First-principles data

NbReB in Fmmm by DFT-PBE → lattice parameter a 4.844 Å, lattice parameter b 7.773 Å, lattice parameter c 8.002 Å, mass per unit volume 12.78 g cm⁻³, mean nearest-neighbour distance 2.389 Å
Na<sub>2</sub>TaNbO<sub>6</sub> in Fm-3m by DFT-r2SCAN → lattice parameter a 7.896 Å, mass per unit volume 5.611 g cm⁻³, mean nearest-neighbour distance 2.137 Å
RbGdNb2O7 in P4/mmm by PBE+U → lattice parameter a 3.911 Å, lattice parameter c 11.28 Å
AlB<sub>5</sub>P<sub>6</sub> in Cm, [100] axis strained uniaxially by -0.8% by DFT-PBE → lattice parameter a 5.731 Å, lattice parameter b 10.04 Å, lattice parameter c 5.765 Å, mass per unit volume 2.831 g cm⁻³, mean nearest-neighbour distance 1.997 Å, minimum first-shell coordination distance d<sub>min</sub> of P 1.948 Å
GaAl<sub>2</sub>N<sub>3</sub> in P6<sub>3</sub>mc by DFT-PBEsol → lattice parameter a 3.136 Å, lattice parameter c 15.18 Å, mass per unit volume 4.258 g cm⁻³, mean nearest-neighbour distance 1.905 Å
Sr<sub>3</sub>CuFe<sub>2</sub>O<sub>6</sub> in P4/mmm, +1.6% (001) biaxial strain by DFT-PBEsol → lattice parameter a 3.916 Å, lattice parameter c 10.22 Å, mass per unit volume 5.658 g cm⁻³, mean nearest-neighbour distance 2.111 Å, minimum first-shell coordination distance d<sub>min</sub> of O 1.958 Å, longest center-to-vertex distance in the O coordination polyhedron 1.960 Å
VTa<sub>2</sub>NbS<sub>8</sub> in Pmmm, -1% (001) biaxial strain by DFT-PBEsol → lattice parameter a 3.251 Å, lattice parameter b 8.256 Å, lattice parameter c 8.420 Å, mass per unit volume 5.600 g cm⁻³, mean nearest-neighbour distance 2.370 Å, minimum first-shell coordination distance d<sub>min</sub> of S 2.312 Å
CoV2Se4 in C2/m, -1% uniaxial strain along [100] by DFT-r2SCAN → lattice parameter a 12.61 Å, lattice parameter b 3.395 Å, lattice parameter c 6.100 Å, mass per unit volume 6.768 g cm⁻³, mean nearest-neighbour distance 2.411 Å, minimum first-shell coordination distance d<sub>min</sub> of Co 2.409 Å